Computed values

Task: estimate the optB88-vdW result for Rb2LiCdF6 (Fm-3m) (+1% biaxial strain in the (001) plane, other dimensions held).
Answer: electronic density of states near the Fermi level (within about 0.2 eV) 0.891 states/eV per atom, strain energy 1.081 meV per atom and average of the two in-plane principal stresses (tension taken as positive) 0.862 GPa

Q: What does DFT (PBEsol) give for Co₃Ga₂In₂ (R3̄m, #166) (-0.75% biaxial strain in the (10-10) plane)?
A: The electronic density of states near the Fermi level (within about 0.2 eV) is 0.838 states/eV per atom, the strain energy is 1.203 meV per atom and the average of the two in-plane principal stresses (tension taken as positive) is -1.695 GPa.